Simulation summary

Compound & Theory & Remark & Result \\
\hline
Ca(OH)₂ (0001)/TiN (100) interface & r²SCAN+rVV10 & this method missed its lab check & out-of-plane static εr of the film 4.31 \\
Mo(110) on MgCO3(10−14) (calcite structure) & r²SCAN+rVV10 & - & interfacial spacing d 2.06 Å \\
wurtzite-type AlN (112̄0)–Bi (0001) interface & r²SCAN+rVV10 with HSE06 band edges & - & electron Schottky barrier 3.53 eV \\
cubic CdS (100) on an AlInP₂ (001) [zincblende (100)] substrate, coincidence cell 4 & r²SCAN+rVV10 with dielectric-dependent hybrid r²SCAN band edges & not checked against measurements & valence band offset (film relative to the substrate) -0.82 eV; conduction band offset (film relative to the substrate) -0.59 eV \\